Relaxed structures from a DFT study of Ru on Si's site at the perfect screw dislocation in Si (Fd-3m)

They can include metastable forms and reference structures, such as a clean host or a free molecule. Learned potentials proposed many of the starting structures, and made any amorphous part.

The defect in the dipole's cell (RuSi575), relaxed in r2SCAN:
576
Lattice="20.3435 -18.8596 1.9249 19.8426 18.8596 -1.9245 0 0 15.3992" pbc="T T T"
Si 28.895 9.808 -0.943
Si 13.283 8.976 -0.703
Si 26.662 9.065 -0.721
Si 13.279 6.619 -0.632
Si 15.499 9.791 -0.566
Si 24.414 13.008 -0.57
Si 17.763 5.883 -0.464
Si 24.446 5.922 -0.519
Si 19.974 9.042 -0.496
Si 22.197 9.845 -0.531
Si 15.497 12.155 -0.546
Si 22.19 12.203 -0.485
Si 17.722 12.94 -0.457
Si 19.983 6.685 -0.449
Si 17.793 3.527 -0.32
Si 17.703 15.294 -0.33
Si 19.915 16.107 -0.299
Si 19.857 18.458 -0.052
Si 15.735 0.365 -0.028
Si 39.073 0.391 -0.001
Si 13.571 -0.453 0.051
Si 5.601 0.443 0.083
Si 28.77 0.516 0.285
Si 24.638 -3.513 0.391
Si 13.505 -2.814 0.364
Si 5.488 2.787 0.362
Si 26.857 -2.704 0.527
Si 34.281 3.298 0.465
Si 11.32 -3.705 0.649
Si 7.72 3.513 0.609
Si 11.308 -6.026 0.728
Si 7.713 5.889 0.702
Si 29.148 -6.649 0.824
Si 30.025 6.671 0.868
Si 30.02 9.028 0.931
Si 9.928 6.663 1.044
Si 9.928 9.03 0.959
Si 9.057 -6.691 1.051
Ru 32.336 2.069 1.088
Si 31.365 -5.859 1.152
Si 31.34 -3.468 1.224
Si 27.774 5.997 1.194
Si 12.162 9.786 1.171
Si 25.549 9.847 1.249
Si 12.206 2.68 1.349
Si 27.758 3.677 1.28
Si 14.41 5.851 1.339
Si 25.547 12.211 1.306
Si 14.357 13.001 1.328
Si 6.766 -2.666 1.382
Si 33.529 -2.6 1.398
Si 16.631 6.656 1.433
Si 23.327 6.706 1.413
Si 16.623 9.016 1.375
Si 23.321 9.063 1.377
Si 18.847 9.811 1.426
Si 4.547 -3.488 1.501
Si 14.427 3.491 1.49
Si 21.107 5.904 1.484
Si 18.838 12.166 1.464
Si 21.058 12.969 1.461
Si 10.288 -0.551 1.606
Si 18.918 2.738 1.638
Si 25.57 2.789 1.551
Si 21.132 3.547 1.619
Si 21.031 15.323 1.599
Si 33.513 -0.148 1.68
Si 25.496 0.429 1.845
Si 23.331 -0.386 1.92
Si 2.203 0.418 1.905
Si 12.407 0.355 1.885
Si 18.987 0.386 1.904
Si 35.788 0.399 1.917
Si 16.781 -0.432 1.955
Si 6.68 -0.339 2.03
Si 19.157 -16.119 2.19
Si 21.369 -15.306 2.208
Si 21.272 -3.548 2.208
Si 16.831 -2.786 2.188
Si 21.347 -12.951 2.339
Si 19.077 -6.719 2.342
Si 21.296 -5.905 2.349
Si 14.619 -3.592 2.294
Si 23.483 -2.73 2.251
Si 35.655 2.736 2.266
Si 4.362 3.575 2.289
Si 16.835 -12.28 2.394
Si 23.566 -12.148 2.411
Si 16.852 -9.905 2.436
Si 23.565 -9.79 2.441
Si 19.077 -9.082 2.388
Si 14.631 -5.948 2.427
Si 14.607 -13.151 2.495
Si 25.789 -6.626 2.508
Si 10.156 -2.775 2.516
Si 31.099 3.614 2.537
Si 12.414 -9.097 2.637
Si 25.785 -8.981 2.574
Si 12.417 -6.748 2.64
Si 28.036 -3.486 2.569
Si 28.026 -5.854 2.69
Si 8.816 2.87 2.656
Si 28.796 0.579 2.81
Si 31.123 5.929 2.762
Si 8.714 0.563 2.933
Si 28.894 9.826 2.917
Si 7.937 -5.871 3.043
Si 11.061 5.857 3.037
Si 32.504 -6.716 3.074
Si 28.904 2.887 3.137
Si 13.276 9.013 3.146
Si 7.949 -3.501 3.159
Si 30.247 -2.748 3.187
Si 11.064 3.489 3.181
Si 13.285 6.647 3.22
Si 26.662 6.717 3.172
Si 26.663 9.074 3.157
Si 34.676 -3.466 3.344
Si 24.44 5.931 3.339
Si 19.972 9.035 3.35
Si 15.494 9.82 3.267
Si 22.195 9.837 3.315
Si 15.48 12.191 3.276
Si 24.412 12.997 3.269
Si 17.757 5.875 3.381
Si 19.979 6.679 3.397
Si 22.189 12.195 3.361
Si 17.714 12.95 3.391
Si 36.923 -2.768 3.527
Si 3.398 -2.719 3.482
Si 15.566 2.701 3.473
Si 17.782 3.517 3.524
Si 24.454 3.577 3.469
Si 17.689 15.303 3.519
Si 22.244 2.767 3.569
Si 19.904 16.111 3.553
Si 26.767 -0.335 3.716
Si 3.246 -0.378 3.821
Si 36.912 -0.424 3.788
Si 15.606 0.357 3.83
Si 22.287 0.416 3.832
Si 39.109 0.395 3.835
Si 32.474 0.475 3.768
Si 19.846 18.461 3.829
Si 13.382 -0.46 3.933
Si 20.098 -0.402 3.859
Si 5.411 0.435 3.901
Si 22.495 -16.093 4.106
Si 18.035 -15.327 4.145
Si 17.95 -3.572 4.127
Si 20.16 -2.755 4.104
Si 30.395 -0.523 4.093
Si 24.634 -3.487 4.237
Si 13.491 -2.805 4.212
Si 5.474 2.794 4.213
Si 18.012 -12.981 4.289
Si 24.688 -12.93 4.338
Si 20.23 -12.176 4.273
Si 20.22 -9.822 4.313
Si 15.754 -6.732 4.338
Si 22.436 -6.659 4.298
Si 17.971 -5.928 4.26
Si 34.534 3.504 4.265
Si 13.531 -12.249 4.45
Si 15.754 -9.089 4.373
Si 22.442 -9.017 4.351
Si 24.659 -5.849 4.389
Si 26.853 -2.661 4.351
Si 32.284 2.781 4.355
Si 26.911 -12.147 4.505
Si 13.539 -9.895 4.515
Si 26.911 -9.792 4.515
Si 11.26 -3.529 4.464
Si 7.659 3.686 4.495
Si 11.267 -5.905 4.564
Si 7.671 6.005 4.567
Si 29.146 -6.677 4.678
Si 29.997 6.69 4.749
Si 29.14 -9.036 4.756
Si 9.929 9.029 4.811
Si 30.012 9.041 4.799
Si 9.051 -6.67 4.912
Si 9.923 6.671 4.889
Si 31.398 -6.003 4.991
Si 31.41 -3.681 5.049
Si 12.158 9.785 5.05
Si 27.791 5.897 5.062
Si 25.533 9.872 5.1
Si 6.776 -2.699 5.204
Si 12.217 2.651 5.227
Si 27.793 3.524 5.163
Si 14.409 5.84 5.184
Si 16.621 9.02 5.21
Si 23.314 9.067 5.23
Si 25.532 12.225 5.161
Si 14.374 12.939 5.211
Si 4.554 -3.505 5.338
Si 33.584 -2.754 5.309
Si 14.436 3.475 5.344
Si 21.098 5.909 5.335
Si 16.63 6.656 5.276
Si 23.316 6.71 5.267
Si 18.849 9.809 5.272
Si 18.841 12.166 5.307
Si 21.064 12.971 5.307
Si 25.569 2.789 5.401
Si 21.039 15.328 5.441
Si 8.694 0.531 5.454
Si 18.907 2.741 5.486
Si 21.12 3.554 5.469
Si 33.663 -0.39 5.599
Si 6.575 -0.374 5.735
Si 18.966 0.387 5.731
Si 25.68 0.444 5.659
Si 16.778 -0.434 5.759
Si 23.457 -0.373 5.76
Si 2.207 0.415 5.809
Si 35.839 0.38 5.751
Si 12.303 0.324 5.879
Si 19.164 -16.118 6.031
Si 16.824 -2.785 6.028
Si 21.377 -15.312 6.053
Si 14.615 -3.596 6.139
Si 21.286 -3.53 6.062
Si 23.502 -2.716 6.109
Si 35.674 2.714 6.121
Si 4.359 3.572 6.145
Si 21.354 -12.957 6.187
Si 16.885 -12.207 6.238
Si 19.1 -9.05 6.239
Si 19.092 -6.694 6.195
Si 21.311 -5.887 6.2
Si 14.664 -13.003 6.341
Si 23.573 -12.155 6.261
Si 16.879 -9.852 6.285
Si 23.565 -9.798 6.29
Si 14.632 -5.952 6.268
Si 25.791 -9.014 6.417
Si 12.409 -6.735 6.443
Si 25.784 -6.652 6.351
Si 28.006 -3.497 6.388
Si 8.822 2.755 6.363
Si 12.408 -9.092 6.461
Si 28.009 -5.864 6.531
Si 10.166 -2.885 6.511
Si 31.108 3.51 6.478
Si 30.369 -0.56 6.619
Si 31.135 5.871 6.593
Si 10.269 -0.578 6.785
Si 28.889 9.822 6.78
Si 7.921 -5.867 6.907
Si 30.255 -2.87 6.892
Si 11.042 5.848 6.88
Si 32.501 -6.72 6.974
Si 7.919 -3.501 7.04
Si 11.03 3.48 7.004
Si 26.648 6.731 6.986
Si 13.283 8.971 6.992
Si 26.655 9.078 6.985
Si 28.906 2.776 7.102
Si 13.279 6.615 7.065
Si 15.502 9.78 7.124
Si 15.502 12.137 7.138
Si 24.415 13.006 7.133
Si 34.703 -3.563 7.237
Si 17.762 5.889 7.233
Si 24.436 5.929 7.185
Si 19.973 9.043 7.204
Si 22.198 9.844 7.171
Si 22.189 12.203 7.215
Si 17.722 12.936 7.239
Si 3.417 -2.722 7.324
Si 15.585 2.711 7.333
Si 24.449 3.574 7.321
Si 19.985 6.686 7.253
Si 36.919 -2.776 7.39
Si 22.238 2.769 7.413
Si 17.795 3.532 7.381
Si 17.702 15.29 7.365
Si 19.914 16.105 7.398
Si 32.404 0.353 7.494
Si 22.285 0.415 7.636
Si 19.853 18.456 7.647
Si 3.379 -0.378 7.682
Si 20.079 -0.401 7.686
Si 26.661 -0.369 7.698
Si 36.875 -0.429 7.666
Si 15.736 0.367 7.672
Si 39.065 0.389 7.701
Si 13.572 -0.452 7.751
Si 5.603 0.437 7.785
Si 20.152 -2.752 7.949
Si 22.49 -16.091 7.967
Si 18.043 -15.334 7.994
Si 17.941 -3.565 7.975
Si 28.781 0.541 7.958
Si 18.014 -12.981 8.135
Si 20.232 -12.179 8.12
Si 22.435 -6.664 8.148
Si 17.965 -5.921 8.11
Si 24.641 -3.505 8.088
Si 13.506 -2.812 8.064
Si 5.484 2.782 8.064
Si 34.526 3.47 8.109
Si 24.69 -12.932 8.198
Si 20.223 -9.824 8.162
Si 15.753 -9.082 8.227
Si 22.443 -9.02 8.2
Si 15.746 -6.726 8.191
Si 24.657 -5.864 8.235
Si 26.861 -2.695 8.222
Si 32.307 2.652 8.243
Si 13.529 -12.227 8.31
Si 7.717 3.508 8.31
Si 26.905 -12.13 8.404
Si 13.525 -9.865 8.366
Si 26.906 -9.78 8.392
Si 11.309 -6.024 8.431
Si 11.321 -3.704 8.35
Si 7.709 5.883 8.403
Si 29.14 -6.672 8.522
Si 29.142 -9.035 8.607
Si 30.021 6.66 8.599
Si 9.924 6.653 8.745
Si 9.922 9.016 8.66
Si 30.027 9.02 8.651
Si 9.055 -6.682 8.764
Si 31.356 -5.904 8.853
Si 31.351 -3.531 8.928
Si 27.765 6.006 8.895
Si 12.158 9.762 8.874
Si 12.206 2.68 9.05
Si 27.756 3.689 8.983
Si 14.409 5.851 9.04
Si 25.551 9.846 8.96
Si 25.547 12.211 9.012
Si 6.768 -2.673 9.087
Si 16.631 6.657 9.134
Si 23.33 6.706 9.124
Si 16.622 9.016 9.076
Si 23.322 9.064 9.083
Si 18.846 9.81 9.127
Si 14.381 12.903 9.052
Si 4.546 -3.49 9.202
Si 33.581 -2.8 9.168
Si 25.573 2.794 9.249
Si 14.426 3.491 9.191
Si 21.109 5.905 9.189
Si 18.837 12.165 9.163
Si 21.057 12.968 9.162
Si 10.289 -0.552 9.308
Si 18.922 2.742 9.344
Si 21.139 3.549 9.331
Si 21.029 15.322 9.298
Si 33.481 -0.458 9.427
Si 25.499 0.434 9.538
Si 23.334 -0.382 9.617
Si 2.2 0.415 9.605
Si 12.407 0.354 9.585
Si 18.988 0.389 9.606
Si 35.704 0.359 9.593
Si 16.782 -0.43 9.656
Si 6.682 -0.344 9.733
Si 19.158 -16.121 9.888
Si 21.369 -15.307 9.908
Si 21.275 -3.541 9.907
Si 16.832 -2.784 9.889
Si 23.485 -2.725 9.948
Si 21.346 -12.953 10.04
Si 19.086 -6.703 10.042
Si 21.304 -5.896 10.048
Si 14.62 -3.592 9.995
Si 35.653 2.697 9.982
Si 4.355 3.572 9.991
Si 16.881 -12.223 10.087
Si 23.564 -12.151 10.111
Si 16.874 -9.865 10.135
Si 23.562 -9.793 10.141
Si 19.096 -9.06 10.087
Si 14.632 -5.947 10.129
Si 14.657 -13.027 10.186
Si 25.784 -6.633 10.206
Si 10.156 -2.777 10.219
Si 12.417 -9.098 10.344
Si 25.781 -8.988 10.274
Si 12.419 -6.748 10.343
Si 28.028 -3.505 10.26
Si 28.02 -5.871 10.386
Si 8.815 2.868 10.356
Si 31.175 3.456 10.358
Si 31.162 5.82 10.448
Si 28.791 0.561 10.471
Si 8.715 0.562 10.635
Si 28.914 9.786 10.649
Si 11.059 5.854 10.739
Si 32.504 -6.748 10.778
Si 7.941 -5.88 10.761
Si 28.92 2.858 10.816
Si 7.95 -3.506 10.867
Si 30.24 -2.793 10.869
Si 11.063 3.486 10.882
Si 13.283 6.642 10.923
Si 26.68 6.707 10.89
Si 13.276 9.006 10.853
Si 26.671 9.064 10.865
Si 24.454 5.926 11.047
Si 15.5 9.796 10.987
Si 22.193 9.838 11.018
Si 15.492 12.157 11.008
Si 24.41 12.997 10.972
Si 34.721 -3.61 11.074
Si 17.756 5.877 11.084
Si 19.978 6.679 11.1
Si 19.97 9.036 11.052
Si 22.187 12.196 11.062
Si 17.716 12.944 11.095
Si 36.926 -2.788 11.229
Si 3.397 -2.719 11.183
Si 15.566 2.701 11.174
Si 17.782 3.518 11.227
Si 24.489 3.572 11.189
Si 17.694 15.299 11.223
Si 22.267 2.768 11.279
Si 19.907 16.11 11.256
Si 26.768 -0.344 11.405
Si 3.246 -0.378 11.52
Si 36.881 -0.437 11.467
Si 32.5 0.348 11.464
Si 15.606 0.357 11.531
Si 22.294 0.416 11.533
Si 39.085 0.382 11.526
Si 19.84 18.46 11.521
Si 13.381 -0.461 11.634
Si 20.102 -0.401 11.559
Si 5.41 0.436 11.6
Si 30.378 -0.571 11.743
Si 22.486 -16.096 11.81
Si 18.027 -15.351 11.849
Si 17.951 -3.572 11.828
Si 20.161 -2.754 11.804
Si 24.63 -3.491 11.933
Si 13.491 -2.807 11.914
Si 5.474 2.795 11.913
Si 18.003 -12.995 11.991
Si 24.683 -12.934 12.039
Si 20.223 -12.185 11.975
Si 20.217 -9.828 12.015
Si 15.754 -6.734 12.041
Si 22.434 -6.662 11.998
Si 17.971 -5.928 11.962
Si 26.848 -2.671 12.04
Si 34.519 3.452 11.984
Si 15.757 -9.092 12.078
Si 22.439 -9.022 12.052
Si 24.656 -5.853 12.088
Si 13.543 -12.259 12.166
Si 26.907 -12.153 12.206
Si 13.541 -9.904 12.221
Si 26.906 -9.799 12.215
Si 11.26 -3.534 12.166
Si 32.314 2.623 12.215
Si 7.659 3.686 12.196
Si 11.269 -5.911 12.269
Si 7.671 6.006 12.268
Si 29.138 -6.691 12.377
Si 29.135 -9.047 12.456
Si 30.075 6.544 12.494
Si 30.047 8.942 12.517
Si 9.929 9.032 12.513
Si 9.061 -6.696 12.627
Si 9.923 6.673 12.591
Si 31.391 -6.031 12.69
Si 31.397 -3.715 12.742
Si 27.827 5.862 12.768
Si 12.158 9.787 12.754
Si 25.535 9.868 12.802
Si 6.775 -2.697 12.904
Si 12.216 2.651 12.927
Si 27.886 3.493 12.893
Si 14.409 5.839 12.888
Si 16.623 9.013 12.927
Si 23.315 9.064 12.93
Si 25.534 12.222 12.861
Si 14.372 12.942 12.931
Si 4.553 -3.504 13.039
Si 33.598 -2.868 12.994
Si 14.434 3.474 13.044
Si 21.101 5.907 13.035
Si 16.63 6.651 12.985
Si 23.321 6.707 12.968
Si 18.849 9.809 12.975
Si 18.843 12.167 13.011
Si 21.064 12.973 13.009
Si 25.633 2.779 13.118
Si 21.041 15.329 13.144
Si 33.694 -0.528 13.239
Si 8.694 0.532 13.155
Si 18.911 2.739 13.185
Si 21.125 3.552 13.17
Si 6.575 -0.372 13.435
Si 18.968 0.385 13.431
Si 25.694 0.432 13.361
Si 35.828 0.356 13.446
Si 16.779 -0.436 13.459
Si 23.465 -0.376 13.46
Si 2.203 0.416 13.504
Si 12.302 0.324 13.579
Si 19.141 -16.132 13.746
Si 16.823 -2.789 13.729
Si 21.359 -15.32 13.76
Si 14.614 -3.603 13.84
Si 21.287 -3.534 13.762
Si 23.503 -2.72 13.809
Si 4.359 3.575 13.843
Si 21.344 -12.965 13.891
Si 16.873 -12.23 13.943
Si 19.093 -9.06 13.941
Si 19.089 -6.702 13.896
Si 21.308 -5.891 13.901
Si 35.611 2.675 13.879
Si 23.566 -12.16 13.962
Si 16.873 -9.871 13.989
Si 23.56 -9.803 13.991
Si 14.63 -5.96 13.971
Si 14.655 -13.045 14.056
Si 25.787 -9.019 14.118
Si 12.408 -6.749 14.146
Si 25.779 -6.657 14.051
Si 27.987 -3.506 14.081
Si 8.824 2.756 14.063
Si 12.412 -9.111 14.169
Si 28.003 -5.87 14.23
Si 10.166 -2.885 14.209
Si 30.268 -0.588 14.232
Si 31.206 5.673 14.375
Si 10.269 -0.579 14.484
Si 7.921 -5.867 14.603
Si 30.236 -2.889 14.573
Si 31.374 3.211 14.606
Si 11.043 5.851 14.581
Si 32.499 -6.715 14.681
Si 7.918 -3.5 14.737
Si 11.032 3.482 14.704
Si 26.663 6.715 14.681
Si 32.326 0.347 14.919
Si 28.997 2.742 14.871
Si 34.698 -3.551 14.958
Si 3.417 -2.72 15.024
Si 15.583 2.709 15.031
Si 24.465 3.566 15.013
Si 36.922 -2.777 15.094
Si 22.248 2.764 15.108
Si 22.288 0.41 15.335
Si 3.377 -0.376 15.379
Si 20.081 -0.405 15.385
Si 26.655 -0.384 15.408
Si 36.886 -0.431 15.36
Si 20.151 -2.757 15.649
Si 22.489 -16.091 15.666
Si 17.996 -15.362 15.715
Si 17.94 -3.571 15.675
Si 17.993 -13.008 15.845
Si 20.215 -12.194 15.824
Si 22.43 -6.672 15.848
Si 17.961 -5.929 15.811
Si 24.691 -12.928 15.897
Si 20.213 -9.837 15.863
Si 15.747 -9.1 15.93
Si 22.435 -9.028 15.901
Si 15.744 -6.739 15.893
Si 24.652 -5.87 15.937
Si 13.531 -12.264 16.032
Si 26.908 -12.123 16.103
Si 13.524 -9.893 16.073
Si 26.911 -9.771 16.092
Si 29.148 -9.018 16.307
